When cobaltarthurite (CoFe2(AsO4)2(OH)2·4H2O) is calculated with r²SCAN+U, the electrons per atom (filled shells, Co 3d) is 7.2, the band centre from the valence band top (filled shells, Co 3d) is -1.93 eV, the electrons per atom (filled shells, Fe 3d) is 5.6, the band centre from the valence band top (filled shells, Fe 3d) is -6.21 eV, the electrons per atom (filled shells, H 1s) is 0.3 and the band centre from the valence band top (filled shells, H 1s) is -7.29 eV.
When monoclinic Ta2V4Ga3N3 (C2/c) is calculated with r2SCAN meta-GGA, the electrons per atom (filled shells, Ta 5d) is 3.6, the band centre from the Fermi level (filled shells, Ta 5d) is -3.73 eV, the electrons per atom (filled shells, V 3d) is 3.8, the band centre from the Fermi level (filled shells, V 3d) is -2.50 eV, the electrons per atom (filled shells, Ga 4s) is 1.1 and the band centre from the Fermi level (filled shells, Ga 4s) is -7.17 eV.
When hexagonal WMo3Te2Se6 (P-6m2) is calculated with r²SCAN+rVV10, the electrons per atom (filled shells, Te 5p) is 4.1, the band centre from the valence band top (filled shells, Te 5p) is -3.33 eV, the electrons per atom (filled shells, Se 4p) is 4.2 and the band centre from the valence band top (filled shells, Se 4p) is -3.82 eV.
When orthorhombic Y5Cu2Te2 (Cmce) is calculated with r²SCAN+rVV10, the electrons per atom (filled shells, Te 5p) is 4.5 and the band centre from the Fermi level (filled shells, Te 5p) is -4.10 eV.
When monoclinic Ba2CaCuSb2F14 (C2/c) is calculated with r²SCAN+U, the electrons per atom (filled shells, Sb 5p) is 1.1, the band centre from the valence band top (filled shells, Sb 5p) is -4.60 eV, the electrons per atom (filled shells, F 2p) is 5.7 and the band centre from the valence band top (filled shells, F 2p) is -3.56 eV.
We ran r²SCAN+rVV10 on monoclinic KSn2I6 (C2/m) and found that its electrons per atom (filled shells, K 3p) is 6.0, its band centre from the Fermi level (filled shells, K 3p) is -13.68 eV, its electrons per atom (filled shells, Sn 5s) is 1.7, its band centre from the Fermi level (filled shells, Sn 5s) is -6.20 eV, its electrons per atom (filled shells, Sn 5p) is 1.9 and its electrons per atom (filled shells, I 5p) is 5.3.
We ran r2SCAN meta-GGA on orthorhombic Fe5Ni6Cu (Cmmm) and found that its electrons per atom (filled shells, Fe 3d) is 6.7, its band centre from the Fermi level (filled shells, Fe 3d) is -3.25 eV, its electrons per atom (filled shells, Ni 3d) is 8.8, its band centre from the Fermi level (filled shells, Ni 3d) is -2.40 eV, its electrons per atom (filled shells, Cu 3d) is 9.7 and its band centre from the Fermi level (filled shells, Cu 3d) is -3.40 eV.
When Li5PuSe4 (Immm) is calculated with r2SCAN meta-GGA, the electrons per atom (filled shells, Pu 6d) is 2.2, the electrons per atom (filled shells, Pu 5f) is 5.3, the band centre from the valence band top (filled shells, Pu 5f) is -0.50 eV, the electrons per atom (filled shells, Se 4p) is 5.0 and the band centre from the valence band top (filled shells, Se 4p) is -2.46 eV.
When orthorhombic Ba3Pd4Sb4 (Pmmm) is calculated with r²SCAN+rVV10, the electrons per atom (filled shells, Sb 5p) is 3.9 and the band centre from the Fermi level (filled shells, Sb 5p) is -2.72 eV.
When tetragonal BaAl2Sn2 (P4/nmm) is calculated with r2SCAN meta-GGA, the electrons per atom (filled shells, Ba 5p) is 6.0, the band centre from the Fermi level (filled shells, Ba 5p) is -14.44 eV, the electrons per atom (filled shells, Al 3p) is 2.2, the band centre from the Fermi level (filled shells, Al 3p) is -3.76 eV, the electrons per atom (filled shells, Sn 5s) is 1.4 and the band centre from the Fermi level (filled shells, Sn 5s) is -7.72 eV.
We ran r²SCAN+rVV10 on trigonal Pt2RhTe6 (P-31m) and found that its electrons per atom (filled shells, Te 5p) is 4.1 and its band centre from the Fermi level (filled shells, Te 5p) is -3.60 eV.
When hexagonal ZrPt3Al2 (P6_3/mmc) is calculated with r2SCAN meta-GGA, the electrons per atom (filled shells, Zr 4d) is 2.9, the band centre from the Fermi level (filled shells, Zr 4d) is -3.12 eV, the electrons per atom (filled shells, Pt 5d) is 9.0, the band centre from the Fermi level (filled shells, Pt 5d) is -4.39 eV, the electrons per atom (filled shells, Al 3p) is 2.3 and the band centre from the Fermi level (filled shells, Al 3p) is -4.48 eV.
We ran r2SCAN meta-GGA on BaSrHfNbO6 (F-43m) and found that its electrons per atom (filled shells, O 2p) is 5.0 and its band centre from the Fermi level (filled shells, O 2p) is -5.85 eV.
When Ti3NiIr2InAl2 (Amm2) is calculated with r2SCAN meta-GGA, the electrons per atom (filled shells, In 5s) is 1.1, the band centre from the Fermi level (filled shells, In 5s) is -6.61 eV, the electrons per atom (filled shells, In 5p) is 2.5, the band centre from the Fermi level (filled shells, In 5p) is -3.44 eV, the electrons per atom (filled shells, Al 3p) is 2.4 and the band centre from the Fermi level (filled shells, Al 3p) is -3.47 eV.
When post-perovskite sodium zinc fluoride is calculated with r2SCAN meta-GGA, the electrons per atom (filled shells, Zn 3d) is 10, the band centre from the valence band top (filled shells, Zn 3d) is -2.95 eV, the electrons per atom (filled shells, F 2p) is 5.8 and the band centre from the valence band top (filled shells, F 2p) is -2.49 eV.
We ran r²SCAN+U on BiCoPa2O8 (I-4) and found that its electrons per atom (filled shells, Pa 6d) is 1.5, its band centre from the valence band top (filled shells, Pa 6d) is -3.98 eV, its electrons per atom (filled shells, Pa 5f) is 1.4, its band centre from the valence band top (filled shells, Pa 5f) is -2.46 eV, its electrons per atom (filled shells, O 2p) is 4.8 and its band centre from the valence band top (filled shells, O 2p) is -2.76 eV.